Calculated properties

O-deficient site (V_O) with 2 H added, close to the monoclinic HfO2(001)/a-SiO2 interface, 0.7 Å from interface 1, on the monoclinic HfO2 side; HSE06 (remark: one site in one model; this method missed its lab check); Et − EV (+2/0, m-HfO2) 3.73 eV; Et − EV (0/-1, m-HfO2) 5.51 eV; Et − EV (-1/-2, m-HfO2) 5.54 eV